Within r2SCAN with HSE06 band edges, interstitial F in LiCaTmF6 [P42nm] (remark: 4f levels left out) is found to have a (+/-) CTL above the VBM of 1.23 eV and a (+/-) CTL below the CBM of 8.02 eV.

A H interstitial in ZnY2O4 [C2/m] was studied in DFT-HSE06, where its (+/-) CTL above the VBM equals 2.88 eV and its (+/-) CTL below the CBM equals 1.75 eV.

Within DFT-HSE06, a H interstitial in Al2Ag2TeS3 [C2] is found to have a (+/-) CTL above the VBM of 1.65 eV and a (+/-) CTL below the CBM of 0.95 eV.

Within DD-RSH-CAM, a H interstitial in Y2Ba2O5 [C2/m] is found to have a (+/-) CTL above the VBM of 4.13 eV and a (+/-) CTL below the CBM of 1.58 eV.

La on Zr's site next to Sc on Zr's site in monoclinic ZrO2 [P21/c] was studied in DFT-HSE06 (remark: the host may rearrange around La_Zr–Sc_Zr(+1); a lower state of La_Zr–Sc_Zr(+1) may be missing; the host may rearrange around La_Zr–Sc_Zr(0)), where its (+/0) CTL above the VBM equals 0.69 eV and its donor ionization energy (+/0) equals 4.51 eV.

Hf on Si's site next to interstitial Cu in α-quartz SiO2 [P3221] was studied in DFT-HSE06, where its (2+/+) CTL above the VBM equals 1.42 eV and its (2+/+) CTL below the CBM equals 6.37 eV.

Te at the I position in rhombohedral bismuth triiodide [R-3] was studied in DFT-HSE06, where its (3+/+) CTL above the VBM equals 0.73 eV, its (3+/+) CTL below the CBM equals 2.35 eV, its (+/0) CTL above the VBM equals 0.97 eV, its donor ionization energy (+/0) equals 2.11 eV, its acceptor ionization energy (0/-) equals 1.07 eV and its (0/-) CTL below the CBM equals 2.01 eV.

Al at the Zr position in ZrCa2O4 [Pbam] was studied in r2SCAN with HSE06 band edges, where its acceptor ionization energy (0/-) equals 1.30 eV and its (0/-) CTL below the CBM equals 4.16 eV.

A Sb antisite on the Na site in monoclinic sodium antimony disulfide was studied in r2SCAN with HSE06 band edges (remark: further charges may be stable), where its (2+/+) CTL above the VBM equals 1.48 eV, its (2+/+) CTL below the CBM equals 0.10 eV, its (+/0) CTL above the VBM equals 1.55 eV and its donor ionization energy (+/0) equals 0.02 eV.

Within DFT-HSE06, K at the Ba position in BaPF7 [P-1] (remark: further charges may be stable) is found to have an acceptor ionization energy (0/-) of 1.43 eV and a (0/-) CTL below the CBM of 7.26 eV.

C on O's site next to interstitial Cu in monoclinic HfO2 [P21/c] was studied in DFT-HSE06 (remark: the host may rearrange around C_O–Cu_i(-3); a level of C_O–Cu_i may be missing), where its (-/3-) CTL above the VBM equals 5.46 eV and its (-/3-) CTL below the CBM equals 0.22 eV.

The complex formed by a Ga vacancy and Si at the Ga position in gallium phosphide was studied in DFT-r2SCAN (remark: Si_Ga–v_Ga can rearrange into a lower defect), where its (+/0) CTL above the VBM equals -0.09 eV, its acceptor ionization energy (0/-) equals 0.38 eV and its (-/2-) CTL above the VBM equals 0.65 eV.

A vacancy of Mg next to a vacancy of Mg in MgO [Fm-3m] was studied in PBE0 (remark: v_Mg–v_Mg(0) can rearrange into a lower defect; the host may rearrange around v_Mg–v_Mg(0)), where its (0/2-) CTL above the VBM equals 1.44 eV.

O vacancy in 2H-BaNiO3 [P63/mmc] was studied in r2SCAN with HSE06 band edges, where its (2+/+) CTL above the VBM equals 1.12 eV, its (2+/+) CTL below the CBM equals 2.13 eV, its (+/0) CTL above the VBM equals 1.79 eV, its donor ionization energy (+/0) equals 1.46 eV, its acceptor ionization energy (0/-) equals 2.46 eV and its (0/-) CTL below the CBM equals 0.79 eV.

A H interstitial in Al4GaP5 [Imm2] was studied in DD-RSH-CAM, where its (+/-) CTL above the VBM equals 1.44 eV and its (+/-) CTL below the CBM equals 1.01 eV.

Within DFT-HSE06, Ho at the Na position in Na2LuMoO8P [Ibca] (remark: 4f levels left out) is found to have a (2+/+) CTL above the VBM of 4.22 eV, a (2+/+) CTL below the CBM of 1.50 eV, a (+/0) CTL above the VBM of 4.78 eV and a donor ionization energy (+/0) of 0.93 eV.

Li at the Be position in BeMgO2 [Pna2_1] was studied in r2SCAN with HSE06 band edges (remark: further charges may be stable), where its acceptor ionization energy (0/-) equals 2.05 eV and its (0/-) CTL below the CBM equals 4.50 eV.

N on O's site in alpha-quartz GeO2 [P3121] was studied in DFT-HSE06, where its (+/0) CTL above the VBM equals 1.42 eV, its donor ionization energy (+/0) equals 4.05 eV, its acceptor ionization energy (0/-) equals 3.51 eV and its (0/-) CTL below the CBM equals 1.96 eV.

F at the Te position in Zn5TeSe4 [I-4m2] was studied in DFT-HSE06, where its (+/-) CTL above the VBM equals 1.54 eV and its (+/-) CTL below the CBM equals 0.53 eV.

Within DFT-HSE06, Li on Ca's site in Ca2B6O11 [P21/c] (site 4e at 0.42 0.16 0.64) (remark: further charges may be stable) is found to have an acceptor ionization energy (0/-) of 0.77 eV and a (0/-) CTL below the CBM of 6.75 eV.

Nb at the Zr position in Zr3HfO8 [I-42m] (site 4d at 0 0.5 0.25) was studied in r2SCAN with HSE06 band edges, where its acceptor ionization energy (0/-) equals 4.49 eV and its (0/-) CTL below the CBM equals 1.34 eV.

An At vacancy in ZnCs2At4 [P2_1/m] (site 4f at 0.45 0.51 0.71) was studied in r2SCAN+rVV10 with HSE06 band edges, where its (+/0) CTL above the VBM equals 2.16 eV, its donor ionization energy (+/0) equals 0.90 eV, its acceptor ionization energy (0/-) equals 2.17 eV and its (0/-) CTL below the CBM equals 0.89 eV.

The complex formed by Zn at the Ga position and F at the O position in beta-gallium oxide [C2/m] was studied in PBE0, where its (+/0) CTL above the VBM equals 0.92 eV.

A Be vacancy in Be2SeS [I-42d] was studied in r2SCAN with HSE06 band edges (remark: further charges may be stable), where its (-/2-) CTL above the VBM equals 1.78 eV and its (-/2-) CTL below the CBM equals 1.92 eV.

A Ga antisite on the Hg site in GaHgTlF6 [P312] was studied in r2SCAN with HSE06 band edges (remark: further charges may be stable), where its (+/0) CTL above the VBM equals 1.84 eV and its donor ionization energy (+/0) equals 2.05 eV.

Within r2SCAN with HSE06 band edges, a N antisite on the Al site in 4H-aluminum nitride [P6_3mc] (site 2a at 0 0 0) (remark: further charges may be stable) is found to have a (-/2-) CTL above the VBM of 3.88 eV and a (-/2-) CTL below the CBM of 1.43 eV.

Within DD-RSH-CAM, Al on Ca's site in CaAl2O4 [P21/m] is found to have a (+/0) CTL above the VBM of 6.11 eV, a donor ionization energy (+/0) of 2.66 eV, an acceptor ionization energy (0/-) of 6.46 eV, a (0/-) CTL below the CBM of 2.31 eV, a (-/2-) CTL above the VBM of 7.90 eV and a (-/2-) CTL below the CBM of 0.87 eV.

Fe at the Er position in CdErCsTe3 [Cmcm] was studied in r2SCAN+rVV10 with HSE06 band edges (remark: 4f levels left out), where its acceptor ionization energy (0/-) equals 0.66 eV, its (0/-) CTL below the CBM equals 1.54 eV, its (-/2-) CTL above the VBM equals 2.20 eV and its (-/2-) CTL below the CBM equals 0.00 eV.

Within DD-RSH-CAM, a F vacancy in SrSF [Cmce] (remark: further charges may be stable) is found to have a (+/-) CTL above the VBM of 1.21 eV, a (+/-) CTL below the CBM of 2.69 eV, a (-/3-) CTL above the VBM of 2.99 eV and a (-/3-) CTL below the CBM of 0.92 eV.

Within r2SCAN+rVV10 with HSE06 band edges, interstitial Ba in BaTeS3 [Pnma] (remark: further charges may be stable) is found to have a (2+/0) CTL above the VBM of 1.49 eV and a (2+/0) CTL below the CBM of 1.19 eV.

Within r2SCAN+rVV10 with HSE06 band edges, a Te vacancy in GaLaTe2 [P2_1/m] (site 2e at 0.72 0.25 0.93) is found to have a (-/2-) CTL above the VBM of 0.99 eV, a (-/2-) CTL below the CBM of 0.53 eV, a (2-/3-) CTL above the VBM of 1.15 eV and a (2-/3-) CTL below the CBM of 0.37 eV.

Within r2SCAN+rVV10 with HSE06 band edges, a native Tm interstitial in thulium oxyiodide [P4/nmm] (remark: 4f levels left out) is found to have an acceptor ionization energy (0/-) of 3.75 eV and a (0/-) CTL below the CBM of 0.53 eV.